Computed values

Compound & Symmetry & System & Functional & Remark & Result \\
\hline
CaZn$_{3}$Ga & No. 107 & In on the Ga site, substituted fraction x = 1/5 & AM05 & doubtful: it includes the strain energy of another functional's geometry & ΔE$_{sub}$ 0.43 eV \\
VRuCoSi$_{3}$ & No. 160 & neutral vanadium interstitial, 24-site supercell, all Δμ = 0 relative to the elemental phases & OFR2 & doubtful: it includes the strain energy of another functional's geometry & formation energy E$_{f}$ -1.53 eV \\